the reaction SiH3N(CH3)2* → N(CH3)2* + SiH3* on Si-terminated C54-TiSi2(111) precovered with 1.7 C6H6 per nm², 1.82 nm² cell by r2SCAN+rVV10//rev-vdW-DF2 (remark: the same calculation in rev-vdW-DF2 missed its lab check on clean surfaces' barriers; the barrier may be too high, as the path starts above the reactants' lowest state; the clean surface's cell may differ in width; the clean surface's value is doubtful) => E_TS(covered) − E_TS(clean), both relative to the gas phase 0.04 eV
gas-phase formation of Si(NH2)4 and HF from SiF(NH2)3 and NH3 by protonolysis by CCSD(T)//ωB97X-D3(BJ) => 298 K reaction enthalpy 92.0 kJ/mol
SiH2I–I bond-breaking step SiH2I2* → SiH2I* + I* on Si-terminated t-MoSi2(112) with 4.0 PF3 nm⁻² preadsorbed, lateral cell area: 1.24 nm² by RPBE//rev-vdW-DF2 (remark: the surface itself rearranges; the layer rearranges into a lower form than its reference; an adsorbed state may be short-lived; the layer has a lower arrangement that the search missed; counts from the reactant's rearranged layer; the top may be too high, as its layer is in a higher form than the reactant's; the search may have missed a lower arrangement of the layer; only an estimate, as no saddle converged; the reactant is unbound in this method, so this means little) => E_a from the adsorbed reactant 0.93 eV
elementary step CH3CH2OH* → CH3CH2O* + H* on Cl-covered Ru(0001) with 5.9 preadsorbed Cl atoms per nm², lateral cell area: 1.02 nm² by rev-vdW-DF2 (remark: this method missed its lab check on clean surfaces' barriers; any barrier to entering the layer is left out) => E_TS − E(gas-phase reactant) -0.04 eV
ruthenium aluminide in Pm-3m, cubic, unsupported (111) film with a thickness of 1.12 nm, made, 13 atomic layers, Al-terminated on both sides, ordered F adlayer of 6.5 atoms/nm² on the top surface, T = 300 K, transport along [1-21] by RPBE on rescaled r2SCAN geometries (remark: not checked against measurements) => ballistic conductance per unit width 10.9 G₀/nm, ballistic conductance per unit cross-sectional area 0.747 ×10¹⁵ S/m², ballistic conductance per unit area relative to bulk 0.561, conductivity relative to bulk at the same constant relaxation time 0.283, fraction of the adsorbate-free film's ballistic conductance along the same lattice direction 1.09
reaction TiBr4* → TiBr3* + Br* on Al-terminated γ-TiAl(110) precovered with 8.8 H per nm², lateral cell area: 1.37 nm² by harmonic transition-state theory on r2SCAN+rVV10//rev-vdW-DF2 (remark: the same calculation in rev-vdW-DF2 missed its lab check on clean surfaces' barriers; the energy of spin polarization is rev-vdW-DF2's; the slab's lower magnetic state isn't used; may be too fast, as any rise to the separated fragments isn't counted) => log10 k_fwd (s⁻¹) at 200 °C 7.4, log10 k_fwd (s⁻¹) at 300 °C 8.4, log10 k_fwd (s⁻¹) at 400 °C 9.0, common logarithm of the reaction probability per surface collision from the gas phase at 300 °C, layer blocking not included 0.0
the reaction SiH2I2* → SiH2I* + I* on Si-terminated PtSi(011) (axes b < a < c) precovered with 17.7 Pt per nm², 1.58 nm² cell by harmonic transition-state theory on RPBE//rev-vdW-DF2 (remark: the saddle is mainly another motion than the bond's breaking; further bonds break past the saddle) => log10 of the reactive sticking coefficient at 300 °C -6.0
amorphous In-Ga-Zn oxide (In:Ga:Zn = 2:1:2), Zn atom (bonded to 4 O; 3.88 Å from the defect) at an O vacancy with one H 2.2 Å away (charge -1; as H on metal; the missing O was bonded to 3 In and 1 Ga; the metals nearest to the vacant site are Ga at 1.6 Å, In at 2.2 Å, In at 2.5 Å, In at 2.5 Å and Ga at 3.4 Å) by HSE06 on r2SCAN geometries (remark: such values missed their lab check; a learned potential made the glass; it may ionize in a larger cell; metals trap two of the electrons, and in HSE06 such forms are almost never as stable as charge +1) => ⁶⁷Zn quadrupole coupling constant (C_Q) 18.0 MHz
m-Hf0.5Zr0.5O2 (P21/c), coherent with the (011) plane of the polar phase at +1% biaxial strain, in its own most stable orientation, one SQS supercell (Hf16Zr16O64) by r2SCAN+rVV10 (remark: not checked against measurements) => relative energy with respect to the ferroelectric Pca2_1 film 74.1 meV per formula unit
Ta on W's site in free-standing monolayer WSe2 (2H) under 2% biaxial compression by HSE (remark: such sites, shapes and spins missed their lab check) => total magnetic moment (spin only) in charge state -1 0.0 Bohr magnetons, distance from Ta to the nearest Se atom, charge state q = -1 2.55 Å, net Bader charge of Ta in the -1 charge state 1.61 e
rhombohedral lanthanum aluminate, La-site vacancy adjacent to a substitutional N impurity at the O site (V_La–N_O), ground-state structure at each charge state q by HSE (remark: rough, as the host's stress is far from linear; the supercell may bias an open shell's anisotropy; not checked against measurements) => min eig(P_ij), elastic dipole tensor, q = +1, E_F − E_VBM = 0 (positive for expansion) -3.4 eV, intermediate principal value of the elastic dipole tensor (positive = expansive) for charge state +1, Fermi level at the VBM 5.9 eV, largest eigenvalue of the defect force-dipole tensor at charge +1, with the Fermi level at the valence band edge (positive when the defect expands the lattice) 9.3 eV
bare tetragonal SrTiO3(001), TiO2-ended, ordered monolayer of the thiol C10H5F17S (R-SH → RS* + H*, R = 1H,1H,2H,2H-perfluorodecyl, H* on a surface anion), 1.65 molecules/nm², 1 per cell by r2SCAN+rVV10 on rev-vdW-DF2 geometries (remark: this kind of calculation missed its lab check; such changes were mostly too negative) => work function shift ΔΦ on coating (vacuum-level step, excluding band bending) 0.31 eV
wurtzite zinc oxide in P63mc, hexagonal, substitutional Sn impurity at the Zn site adjacent to a substitutional Cu impurity at the Zn site (Sn_Zn–Cu_Zn), charge +2, spin 1/2, about C1 symmetry, nucleus: Sn with 4 O at 1.95 to 1.96 Å, part of the defect, 3.49 Å from the atom with the most spin by HSE (remark: rough, as it's sensitive to the k-mesh; the isotropic part lacks core polarization) => isotropic ¹¹⁹Sn hyperfine coupling constant A_iso 6.34 MHz, anisotropic part (A∥ − a)/2 of the ¹¹⁹Sn hyperfine interaction -0.73 MHz
a-In–Ga–Zn–O with cation ratio In:Ga:Zn = 3:1:2, Zn atom (bonded to 4 O; 2.74 Å from the defect) at interstitial H (charge +1; as a hydroxyl; nearest metals Zn at 2.4 Å, In at 2.5 Å, Zn at 2.7 Å, In at 2.8 Å and Ga at 2.8 Å) by LAK on r2SCAN geometries (remark: such values missed their lab check; a learned potential made the glass) => ⁶⁷Zn quadrupole coupling constant (C_Q) 33.4 MHz
clean Al(111), ordered monolayer of the thiol C6H6S (R-SH → RS* + ½ H2, R = phenyl), 4.84 molecules/nm², 2 per cell by rev-vdW-DF2 (remark: this kind of calculation missed its lab check; such changes were mostly too negative; a thicker slab binds a little more weakly) => ΔΦ -0.81 eV
shorted MIM capacitor with a wurtzite Al0.67Sc0.33N(0001) dielectric and Mo(110) electrodes, 8 cation planes thick, ordered alloy with zigzag chains of the rarer cation, bcc Mo strained to fit the film, single domain, with 1/3 O added for each outermost cation at its top interface, polarized away from the top interface by LDA on r2SCAN+rVV10 geometries (remark: not checked against measurements; an interface reacted) => normal component of the electric field within the film (negative if directed against the polarisation) 0.0 MV/cm
hydroxylated (101) face of α-cristobalite SiO2 with 4.9 OH nm⁻² present as single silanols, band of the O-H stretch of weakly hydrogen-bonded OH bonded to Si (the lower in wavenumber of 2 such; 2 modes per cell) at the reacting site before the step O-H* + SiMe3(NMe2) → O-SiMe3* + HNMe2, A_cell = 1.6 nm² by r2SCAN+rVV10 (remark: such values missed their lab check in r2SCAN+rVV10) => harmonic freq. (intensity-weighted avg.) 3697 cm-1, harmonic vibrational frequency upon H-to-D isotopic substitution 2693 cm-1
Sn-O bond scission in SnF3-OSi(OH)3 (Sn silicate cluster model) by aqueous HF in the presence of H3O⁺, pathway via initial coordination of the entering group to the metal, an alternative to the lowest one located, 3 additional explicit waters, preassembled etchant at 1 mol/L by ωB97M-V/C-PCM//B3LYP-D4 (remark: this method missed its lab check; the metal has fewer neighbors than in many solids, so may react far more easily than its film; the metal may hold too few waters; ωB97M-V's barriers on metals are below measured ones; forms with a further bridge, which can be much lower, were left out) => free energy of activation ΔG_act (25 °C, max. rise from reactants or any prior minimum) 40.0 kJ/mol
amorphous Ga-Zn oxide (Ga:Zn = 1:1), Zn atom (bonded to 4 O; 3.80 Å from the defect) at an O vacancy holding two H (charge 0; as two H on metals; the missing O was bonded to 1 Ga and 2 Zn; nearest metals Ga at 1.8 Å, Zn at 2.0 Å, Zn at 2.1 Å, Zn at 2.8 Å and Zn at 3.7 Å) by r²SCAN (remark: not checked against measurements; a learned potential made the glass; with the core hole its sign may differ) => initial-state ΔBE(Zn 1s) vs. the Zn mean in the defect-free film -0.17 eV, initial-state contribution to the Zn 1s binding energy shift, referenced to the same atom with no defect present 0.40 eV
rhombohedral yttrium oxyfluoride in R-3m, rhombohedral, interstitial Pd (Pd_i) by r²SCAN (remark: the spin is unsure; a lower state may be missing) => unpaired-spin count for q = +4 0.0, unpaired-spin count for q = +3 1, unpaired-spin count for q = +1 1, unpaired-spin count for q = 0 0.0, unpaired-spin count for q = -2 0.0, Pd site-projected magnetic moment inside the PAW augmentation sphere, defect charge +3 0.49 Bohr magnetons
molybdenum in Im-3m, cubic, F_Mo–H_i pair (with F off-center), supercell of 108 sites, d(F–H) = 2.33 Å, 2 host neighbors in common, CN(F–Mo) = 5, CN(H–Mo) = 4 by r²SCAN (remark: not checked against measurements; may include binding to the vacancy beside F; the interaction reaches far, so further shells and periodic images may matter) => E_bind (> 0 attractive, < 0 repulsive) 0.290 eV
SiH2I2* → SiH2I* + I* on the Si-terminated Mo3Si(110) surface with 3.7 N(CH3)2/nm² preadsorbed, lateral cell area: 1.35 nm² by harmonic transition-state theory on RPBE//rev-vdW-DF2 (remark: the layer rearranges into a higher form than its reference, and a lower one may exist; the search may have missed a lower arrangement of the layer; any barrier to entering the layer is left out) => common logarithm of the reaction probability per surface collision from the gas phase at 300 °C, layer blocking not included -10.2
H3O⁺-mediated Cd–Te bond hydrolysis in Cd(OH)(H2O)2–TeH (CdTe cluster model) in aqueous solution, hydrolysis reaction, 3 additional explicit waters, etchant concentration 1 mol/L by ωB97M-V/SMD//B3LYP-D4 (remark: this method missed its lab check; a structure keeps a stray imaginary mode; includes the metal's uptake of water; the metal may hold too few waters) => free energy of the pre-reaction complex with respect to the isolated reactants at 25 °C -48.0 kJ/mol, transition-state free energy relative to infinitely separated reactants at 25 °C (Cd–O bond forms as Cd–Te bond breaks) -1.4 kJ/mol, ΔG(separated reactants → product complex) at 25 °C -14.2 kJ/mol
SiF4* dissociation into SiF3* and F* on Si-terminated NbSi2(10-12) with 5.2 preadsorbed Cl atoms per nm², lateral cell area: 1.53 nm² by rev-vdW-DF2 (remark: not checked against measurements) => surface reaction energy ΔE, each adsorbate in its own cell -0.26 eV